Computed values

| Formula | Symmetry | Case | Method | Remark | Result |
|---|---|---|---|---|---|
| O8 Si3 Sn1 | C2, #5 | - | LDA | - | hole conductivity effective mass (directional harmonic mean) 2.626 m0 |
| CaHF | F-43m | - | LDA | - | hole conductivity effective mass (directional harmonic mean) 2.200 m0 |
| Al2SeS | - | sheet | PBEsol | - | hole conductivity effective mass (directional harmonic mean) 2.448 m0; in-plane ⟨Y$_{2D}$⟩ 76.43 N/m |
| Cd1 N2 Rb1 Y1 | Ima2, #46 | - | PBE | - | hole conductivity effective mass (directional harmonic mean) 1.752 m0 |
| O2 Si1 | P6$_3$22, #182 | biaxially strained by +2.4% in the (0001) plane, cell otherwise fixed | revPBE | doubtful | hole conductivity effective mass (directional harmonic mean) 1.618 m0 |
| SnSeS | P1 | - | LDA | - | hole conductivity effective mass (directional harmonic mean) 0.547 m0 |
| Mo2 O12 Te1 W1 | P4, #75 | biaxial ε$_∥$ = -0.75%, (100) plane | GLLB-SC | doubtful | hole conductivity effective mass (directional harmonic mean) 1.861 m0 |
| Cr2O3 | R-3c | - | PBEsol | doubtful | hole conductivity effective mass (directional harmonic mean) 2.477 m0 |
| Ga4 In1 N6 Y1 | P3m1, #156 | biaxially strained by -1.5% in the (0001) plane, cell otherwise fixed | PBEsol | - | hole conductivity effective mass (directional harmonic mean) 0.620 m0; energy relative to the unstrained structure 6.879 meV per atom; mean in-plane normal stress in the tension-positive convention -5.674 GPa |
| Al1 Ga1 P2 | P-4m2, #115 | biaxial ε$_∥$ = -1.6%, (100) plane | LDA | - | hole conductivity effective mass (directional harmonic mean) 0.269 m0 |
| Ba1 O6 Sr1 Ti2 | P4/mmm, #123 | ε_[100] = -2.4%, uniaxial | r²SCAN | doubtful | hole conductivity effective mass (directional harmonic mean) 1.185 m0 |
| Ge1 O6 Si2 | C2, #5 | - | PBE | doubtful | hole conductivity effective mass (directional harmonic mean) 3.362 m0 |
| I1 In1 | Cmcm, #63 | ε_[010] = +0.8%, uniaxial | r2SCAN+D3(BJ) | - | hole conductivity effective mass (directional harmonic mean) 0.277 m0 |
| InGaO3 | Pnma | - | r²SCAN | doubtful: two programs disagree under PBEsol | hole conductivity effective mass (directional harmonic mean) 2.550 m0 |
| YTaO4 | P-4m2 | - | AM05 | - | hole conductivity effective mass (directional harmonic mean) 1.335 m0 |
| Al1 Ga1 O6 Sc2 | Cm, #8 | - | MS2 | doubtful | hole conductivity effective mass (directional harmonic mean) 1.731 m0 |
| Cr1 O3 | Ama2, #40 | biaxial ε$_∥$ = -0.8%, (010) plane | PBE+D3(BJ) | doubtful | hole conductivity effective mass (directional harmonic mean) 2.536 m0 |
| AgLi3H8N4 | I-4 | - | revTPSS | doubtful | hole conductivity effective mass (directional harmonic mean) 2.551 m0 |
| wurtzite-derived MgGeN$_2$ | - | - | PBE | - | hole conductivity effective mass (directional harmonic mean) 0.564 m0 |
| As1 Ga2 In4 P5 | Pm, #6 | - | RPBE | - | hole conductivity effective mass (directional harmonic mean) 0.127 m0 |
| ZnTiNiO4 | Imma | - | PBEsol | - | hole conductivity effective mass (directional harmonic mean) 1.388 m0; largest atomic spin magnetic moment 1.519 μ_B |
| SnGeS2 | P4mm | - | r2SCAN+rVV10 | - | hole conductivity effective mass (directional harmonic mean) 0.309 m0 |
| cubic SbRb3 | Fm-3m | - | BLYP | doubtful: the gap is so narrow that the bands may be inverted | hole conductivity effective mass (directional harmonic mean) 0.881 m0 |
| MgSn2ZnO4 | P4mm | - | PBE+D3(BJ) | - | hole conductivity effective mass (directional harmonic mean) 1.251 m0 |